{"formula": "am-InGaZnO₄", "case": "In atom (neighbours O at 1.99, 2.12 and 2.20 Å; H at 1.81 Å; nearest metal Ga at 3.17 Å; 1.81 Å from the defect) at an O vacancy holding one H (charge +1; as H on metal; the missing O was bonded to 3 In and 1 Zn; nearest metals In at 2.1 Å, In at 2.3 Å, In at 2.4 Å, Zn at 2.4 Å and Zn at 3.0 Å)", "xc": "LAK on r2SCAN geometries", "remark": "such values missed their lab check, which had only other elements; a learned potential made the glass", "¹¹⁵In quadrupolar coupling constant C_Q [MHz]": -363, "electric field gradient asymmetry parameter": 0.42}
{"formula": "amorphous mixed oxide of indium, gallium and zinc in the atomic proportions 3:1:1", "case": "In atom (bonded to 6 O at 2.08 to 2.54 Å), defect-free, quenched sample 3", "xc": "r²SCAN", "remark": "such values missed their lab check, which had only other elements; a learned potential made the glass", "¹¹⁵In quadrupolar coupling constant C_Q [MHz]": -204, "electric field gradient asymmetry parameter": 0.61}
{"formula": "amorphous In-Ga oxide (In:Ga = 1:1)", "case": "In atom (bonded to 6 O at 2.16 to 2.33 Å), defect-free, quenched sample 2", "xc": "HSE06 on r2SCAN geometries", "remark": "such values missed their lab check, which had only other elements; a learned potential made the glass", "¹¹⁵In quadrupolar coupling constant C_Q [MHz]": 47}
{"formula": "amorphous In-Ga-Zn oxide (In:Ga:Zn = 10:1:1)", "case": "In atom (bonded to 5 O; to 6 O without the defect; 2.34 Å from the defect) at an O vacancy holding two H (charge +2; as one H on metal and a hydroxyl; the missing O was bonded to 4 In; nearest metals In at 2.1 Å, In at 2.2 Å, In at 2.3 Å, In at 2.3 Å and In at 3.4 Å)", "xc": "LAK on r2SCAN geometries", "remark": "such values missed their lab check, which had only other elements; a learned potential made the glass", "¹¹⁵In quadrupolar coupling constant C_Q [MHz]": 269}
{"formula": "amorphous mixed oxide of indium, gallium and zinc in the atomic proportions 4:2:3", "case": "In atom (bonded to 5 O at 2.03 to 2.22 Å), defect-free, quenched sample 6", "xc": "r²SCAN", "remark": "such values missed their lab check, which had only other elements; a learned potential made the glass", "¹¹⁵In quadrupolar coupling constant C_Q [MHz]": 198, "electric field gradient asymmetry parameter": 0.51}
{"formula": "amorphous InZnO_x (In/Zn = 5/1)", "case": "In atom (bonded to 5 O at 2.12 to 2.28 Å), defect-free, quenched sample 1", "xc": "LAK on r2SCAN geometries", "remark": "such values missed their lab check, which had only other elements; a learned potential made the glass; the sign means little, as η is near 1", "¹¹⁵In quadrupolar coupling constant C_Q [MHz]": -182}
{"formula": "am-In₂O₃", "case": "In atom (neighbours O at 2.07, 2.10, 2.13 and 2.22 Å; H at 1.94 Å; nearest metal In at 3.30 Å; 1.94 Å from the defect) at an O vacancy holding two H (charge +2; as one H on metal and a hydroxyl; the missing O was bonded to 4 In; nearest metals In at 2.0 Å, In at 2.1 Å, In at 2.7 Å, In at 2.8 Å and In at 3.8 Å)", "xc": "LAK on r2SCAN geometries", "remark": "such values missed their lab check, which had only other elements; a learned potential made the glass", "¹¹⁵In quadrupolar coupling constant C_Q [MHz]": 242, "electric field gradient asymmetry parameter": 0.73}
{"formula": "amorphous mixed oxide of indium, gallium and zinc in the atomic proportions 4:1:1", "case": "In atom (bonded to 5 O; 3.98 Å from the defect) (the higher in coupling of 2 such) at an O vacancy (charge 0; the missing O was bonded to 2 In and 1 Ga; nearest metals In at 1.6 Å, In at 1.8 Å, Ga at 2.8 Å, In at 3.2 Å and In at 3.9 Å)", "xc": "r²SCAN", "remark": "such values missed their lab check, which had only other elements; a learned potential made the glass; includes a lasting rearrangement of the glass", "¹¹⁵In quadrupolar coupling constant C_Q [MHz]": 237, "electric field gradient asymmetry parameter": 0.73}
{"formula": "amorphous mixed oxide of indium, gallium and zinc in the atomic proportions 2:1:1", "case": "In atom (bonded to 5 O and 1 H; to 5 O without the defect; 2.24 Å from the defect) at an O vacancy holding one H (charge -1; as H on metal; the missing O was bonded to 3 In and 1 Zn; nearest metals Zn at 1.9 Å, In at 2.2 Å, In at 2.2 Å, In at 2.8 Å and Zn at 3.5 Å)", "xc": "LAK on r2SCAN geometries", "remark": "such values missed their lab check, which had only other elements; a learned potential made the glass; it may ionize in a larger cell; metals trap two of the electrons, and in HSE06 such forms are almost never as stable as charge +1", "¹¹⁵In quadrupolar coupling constant C_Q [MHz]": 224}
{"formula": "amorphous mixed oxide of indium, gallium and zinc in the atomic proportions 5:1:3", "case": "In atom (bonded to 5 O; 2.90 Å from the defect) at interstitial H (charge +1; as a hydroxyl; nearest metals Zn at 2.2 Å, Ga at 2.4 Å, In at 2.5 Å, In at 2.8 Å and In at 2.9 Å)", "xc": "r²SCAN", "remark": "such values missed their lab check, which had only other elements; a learned potential made the glass", "¹¹⁵In quadrupolar coupling constant C_Q [MHz]": 205, "electric field gradient asymmetry parameter": 0.50}
{"formula": "amorphous mixed oxide of indium, gallium and zinc in the atomic proportions 1:4:1", "case": "In atom (bonded to 5 O; to 6 O without the defect; 2.50 Å from the defect) at an O vacancy holding one H (charge +1; as H on metal; the missing O was bonded to 1 In and 2 Ga; nearest metals Ga at 1.9 Å, In at 2.5 Å, Ga at 2.9 Å, Ga at 2.9 Å and Ga at 3.3 Å)", "xc": "LAK on r2SCAN geometries", "remark": "such values missed their lab check, which had only other elements; a learned potential made the glass", "¹¹⁵In quadrupolar coupling constant C_Q [MHz]": 271}
{"formula": "amorphous mixed oxide of indium, gallium and zinc in the atomic proportions 1:2:1", "case": "In atom (bonded to 6 O at 2.11 to 2.35 Å), defect-free, quenched sample 1", "xc": "r²SCAN", "remark": "such values missed their lab check, which had only other elements; a learned potential made the glass", "¹¹⁵In quadrupolar coupling constant C_Q [MHz]": 207, "electric field gradient asymmetry parameter": 0.39}
{"formula": "amorphous InGaO_x (In/Ga = 3/1)", "case": "In atom (bonded to 6 O; 3.58 Å from the defect) at interstitial H (charge -1; as a hydroxyl; nearest metals In at 2.6 Å, Ga at 2.8 Å, Ga at 2.8 Å, In at 2.9 Å and Ga at 3.0 Å)", "xc": "LAK on r2SCAN geometries", "remark": "such values missed their lab check, which had only other elements; a learned potential made the glass; it may ionize in a larger cell; metals trap two of the electrons, and in HSE06 such forms are almost never as stable as charge +1", "¹¹⁵In quadrupolar coupling constant C_Q [MHz]": -270}
{"formula": "amorphous mixed oxide of indium, gallium and zinc in the atomic proportions 3:1:2", "case": "In atom (bonded to 5 O; 2.58 Å from the defect) at interstitial H (charge +1; as a hydroxyl; nearest metals Ga at 2.4 Å, In at 2.6 Å, In at 2.6 Å, Zn at 2.7 Å and In at 2.8 Å)", "xc": "r²SCAN", "remark": "such values missed their lab check, which had only other elements; a learned potential made the glass; the sign means little, as η is near 1", "¹¹⁵In quadrupolar coupling constant C_Q [MHz]": 165, "electric field gradient asymmetry parameter": 0.99}
{"formula": "amorphous mixed oxide of indium, gallium and zinc in the atomic proportions 1:3:2", "case": "In atom (bonded to 5 O at 2.04 to 2.20 Å), defect-free, quenched sample 2", "xc": "r²SCAN", "remark": "such values missed their lab check, which had only other elements; a learned potential made the glass", "¹¹⁵In quadrupolar coupling constant C_Q [MHz]": -226, "electric field gradient asymmetry parameter": 0.62}
{"formula": "amorphous mixed oxide of indium, gallium and zinc in the atomic proportions 2:2:1", "case": "In atom (bonded to 6 O at 2.08 to 2.21 Å), defect-free, quenched sample 1", "xc": "r2SCAN with semicore states", "remark": "such values missed their lab check, which had only other elements; a learned potential made the glass", "¹¹⁵In quadrupolar coupling constant C_Q [MHz]": 76}
{"formula": "amorphous mixed oxide of indium, gallium and zinc in the atomic proportions 1:1:2", "case": "In atom (bonded to 4 O and 1 H; to 4 O without the defect; 1.93 Å from the defect) at interstitial H (charge -1; as H on metal; nearest metals Zn at 1.8 Å, In at 1.9 Å, Zn at 2.9 Å, Ga at 3.0 Å and Zn at 3.2 Å)", "xc": "HSE06 on r2SCAN geometries", "remark": "such values missed their lab check, which had only other elements; a learned potential made the glass; usually not the lowest form at this charge", "¹¹⁵In quadrupolar coupling constant C_Q [MHz]": 148}